Calculated properties

ZB indium monophosphide, Cd substitutional on In, charge -1 / r²SCAN / average net Bader charge of 4 phosphorus atoms at a distance of 2.5 Å from the defect centre -0.81 e / average net Bader charge of 11 indium atoms at a distance of 4.2 Å from the defect centre 0.82 e